First-principles data

harmonic transition-state theory on optB88-vdW//rev-vdW-DF2 gives the reaction RuO(cymene)* → RuO* + cymene* on Ru(0001) (cymene: p-cymene) (remark: the same calculation in rev-vdW-DF2 missed its lab check on barriers; only an estimate, as no saddle converged) a log10 of the forward rate constant in s⁻¹ (200 °C) of 0.0, a log10 of the forward rate constant in s⁻¹ (300 °C) of 2.4, a log10 of the forward rate constant in s⁻¹ (400 °C) of 4.0 and a log10 of the backward rate constant in s⁻¹ (300 °C, per site at unit coverages) of 0.2.
harmonic transition-state theory on optB88-vdW//rev-vdW-DF2 gives the surface reaction cyclo[C(CC)CCH(O)CHCHCH](ads) → cyclo[C(CC)CCH(O)CCHCH](ads) + H(ads) on Mo(111) (remark: the same calculation in rev-vdW-DF2 missed its lab check on barriers) a log10 of the forward rate constant in s⁻¹ (200 °C) of -0.6, a log10 of the forward rate constant in s⁻¹ (300 °C) of 1.9, a log10 of the forward rate constant in s⁻¹ (400 °C) of 3.6 and a log10 of the backward rate constant in s⁻¹ (300 °C, per site at unit coverages) of 3.8.